{"formula": "w-AlN", "case": "Y incorporated on the Al sublattice next to a N self-interstitial, q = -3", "xc": "DFT-r2SCAN", "remark": "such values missed their lab check", "N 1s binding energy shift relative to defect-free bulk in the initial-state approximation (single atom 1.1 Å from the defect centre) [eV]": -3.17, "N 1s binding energy shift relative to defect-free bulk in the initial-state approximation (single atom 2.1 Å from the defect centre) [eV]": -2.73, "N 1s core-electron binding energy shift ΔCEBE referenced to defect-free bulk (initial-state model, mean of 2 atoms at a distance of 2.3 Å from the defect centre) [eV]": -2.10, "N 1s core-electron binding energy shift ΔCEBE referenced to defect-free bulk (initial-state model, mean of 2 atoms at a distance of 3.0 Å from the defect centre) [eV]": -2.75, "N 1s binding energy shift relative to defect-free bulk in the initial-state approximation (single atom 3.1 Å from the defect centre) [eV]": -1.77, "N 1s binding energy shift relative to defect-free bulk in the initial-state approximation (single atom 3.3 Å from the defect centre) [eV]": -1.80}
{"formula": "metathesis reaction SiH₂I₂ + SiCl(CH₃)₃ → SiHClI₂ + SiH(CH₃)₃ in the gas phase", "xc": "PW6B95-D3(BJ)//ωB97X-D3(BJ)", "remark": "not checked against measurements", "singlet TS enthalpy relative to isolated reactants (T = 298 K) [kJ/mol]": 159.7}